DFT results

| compound | space group | case | method | remark | result |
|---|---|---|---|---|---|
| Y₃Rh₂Au₃ | - | (101̄0)-oriented film, slab thickness of about 12 Å, indexed in the ordered cell, Rh atoms nearest the surface replaced with Co | HSE06 hybrid DFT | - | density of states within about 0.2 eV of the Fermi energy 0.393 states/eV per atom |
| VNi3 | Pmmn | - | r2SCAN+rVV10 | - | density of states within about 0.2 eV of the Fermi energy 0.777 states/eV per atom |
| Y5PtTe4 | I4/mmm | - | r2SCAN meta-GGA | doubtful | density of states within about 0.2 eV of the Fermi energy 0.588 states/eV per atom |
| BaIrCu | C2/m | (100) slab, 21.2 Å thick layer | HSE06 hybrid DFT | - | density of states within about 0.2 eV of the Fermi energy 0.210 states/eV per atom |
| CaIn₃Bi₂ | C2/c | (001) slab, 13.4 Å thick layer | DFT (PBEsol) | doubtful | density of states within about 0.2 eV of the Fermi energy 0.456 states/eV per atom |
| Co₂Pd₃Ni₄ | C2/m | (001) slab, 16.5 Å thick layer | DFT (PBEsol) | - | density of states within about 0.2 eV of the Fermi energy 1.220 states/eV per atom; spin polarization near the Fermi level -75.43 %; maximum atom-resolved spin moment 2.066 μ_B |
| Pd4CuIn | C2/m | (010) surface, 7.6 Å film | DFT (PBEsol) | doubtful | density of states within about 0.2 eV of the Fermi energy 0.638 states/eV per atom |
| PtVMoSe₆ | Cm | isolated sheet, 1L nanosheet | rVV10 | - | density of states within about 0.2 eV of the Fermi energy 0.498 states/eV per atom |
| Pt₂Zn₄AlSi | - | (112̄0)-oriented film, thickness: approx. 10 Å, indexing: ordered cell | DFT (PBEsol) | doubtful | density of states within about 0.2 eV of the Fermi energy 0.270 states/eV per atom |
| GdB₂ | - | (112̄0)-oriented film, thickness ~8 Å, Hf replacing the outermost Gd atoms | HSE06 hybrid DFT | - | density of states within about 0.2 eV of the Fermi energy 0.400 states/eV per atom; spin polarization near the Fermi level -8.22 %; maximum atom-resolved spin moment 7.092 μ_B |
| Pd₄Cu₅ | I4/mmm | (110) slab, 22.6 Å thick layer | HSE06 hybrid DFT | - | density of states within about 0.2 eV of the Fermi energy 0.257 states/eV per atom |
| Sc2Zr2N3 | - | (001) film, about 11 Å thick (on the ordered crystal's own axes), with Hf for the outermost Zr | mBEEF | - | density of states within about 0.2 eV of the Fermi energy 0.484 states/eV per atom |
| TiWCu | - | (100)-oriented film, thickness: approx. 8 Å, indexing: ordered cell | DFT (PBEsol) | - | density of states within about 0.2 eV of the Fermi energy 0.960 states/eV per atom |
| YCuPb | - | (101̄0)-oriented film, ca. 8 Å thick | r2SCAN meta-GGA | - | density of states within about 0.2 eV of the Fermi energy 0.566 states/eV per atom |
| Mg₃Hf₃Zr | P6₃/m | (0001) slab, 9.9 Å thick layer | r2SCAN+SOC | - | density of states within about 0.2 eV of the Fermi energy 0.957 states/eV per atom |
| Ca₂Pd₆Sn | P3̄m1 | (0001) slab, 6.0 Å thick layer | WC | - | density of states within about 0.2 eV of the Fermi energy 0.276 states/eV per atom |